Calculated properties

Formula, System, Theory, Remark, Result
clean Cu(111), "reaction HfCp(OMe)3 → Hf(OMe)3* + C5H5* (HfCp(OMe)3 = (cyclopentadienyl)trimethoxohafnium), 0.88 nm² cell, gas at 10 Pa", transition-state theory on r²SCAN+rVV10, this method missed its lab check on sticking probabilities; crowded by its periodic images, log10 of the reverse rate constant in s⁻¹ (250 °C) -0.4
bare Ru(0001), "reaction TiBr4 → TiBr3* + Br* at a full inhibitor layer of aniline (bound by aniline → C6H6N* + ½ H2; 1.9 per nm²), 1.57 nm² cell, gas at 10 Pa", transition-state theory on rev-vdW-DF2//r²SCAN+rVV10, "not checked against measurements; from a constrained structure, not a true saddle; with estimated vibrations", log10 of the reverse rate constant in s⁻¹ (400 °C) 11.6; log10 of the reaction probability per collision (400 °C) 0.0
clean (100)-oriented TiN surface, "reaction C4H7O* + H2O → butanal + OH* at a full inhibitor layer of butanal (bound by butanal → C4H7O* + ½ H2; 5.6 per nm²), 1.78 nm² cell, gas at 10 Pa", transition-state theory on rev-vdW-DF2//r²SCAN+rVV10, r2SCAN+rVV10 missed its lab check on layers' densities and losses; other bonds change too, log10 of the reverse rate constant in s⁻¹ (250 °C) 7.3; Arrhenius activation energy of desorption of the gaseous product (250 °C) 0.94 eV; log10 of the rate constant of desorption of the gaseous product in s⁻¹ (250 °C) 11.0
clean W(110), "reaction AlEt3 → C6H14Al* + H* (by C-H scission; AlEt3 = triethylaluminium) at a full inhibitor layer of butanethiol (bound by BuSH → C4H9S* + ½ H2; 6.1 per nm²), less one molecule per cell,, 1.48 nm² cell, gas at 10 Pa", transition-state theory on optB88-vdW//r²SCAN+rVV10, "not checked against measurements; from a constrained structure, not a true saddle; the inhibitors move aside, over an unknown barrier; the reference layer relaxed to a lower form; the top may be a constrained point on the way into the layer; with estimated vibrations", log10 of the reverse rate constant in s⁻¹ (250 °C) 1.4; log10 of the reaction probability per collision (250 °C) -14.3
"hydroxylated (-111) surface of monoclinic HfO2 with terminal and bridging OH coverages of 2.3 and 2.3 nm⁻², respectively", "reaction MoO2Cl2 → MoO2Cl* + Cl* at a full inhibitor layer of (dimethylamino)trimethylsilane (bound by SiMe3(NMe2) + H* → SiC3H9* + C2H7N; 3.1 per nm²), 1.31 nm² cell, gas at 10 Pa", transition-state theory on HSE06-D3(BJ)//r²SCAN+rVV10, "not checked against measurements; from a constrained structure, not a true saddle; in the adsorbed product the ligand only bridges to the surface; the top may be a constrained point on the way into the layer; the top of the way in, as none of the reaction's own was located; with estimated vibrations", log10 of the reverse rate constant in s⁻¹ (400 °C) 5.5
bare Mo(110), "reaction Mo(CO)6 → Mo(CO)5* + CO* at a full inhibitor layer of hexafluoroacetylacetone (enol) (bound by Hhfac → C5HO2F6* + ½ H2; 2.6 per nm²), less one molecule per cell,, 1.54 nm² cell, gas at 10 Pa", transition-state theory on r²SCAN+rVV10, "not checked against measurements; from a constrained structure, not a true saddle; the top may be a constrained point on the way into the layer; with estimated vibrations", log10 of the reverse rate constant in s⁻¹ (250 °C) -17.7; log10 of the reaction probability per collision (250 °C) -0.2